Within r²SCAN, LaSc2Y9 in P4/mmm is found to have a magnetic moment of 0.0 μB/atom.

Co2NNb4 in Fd-3m was studied in r²SCAN, where its magnetic moment equals 0.4 μB/atom.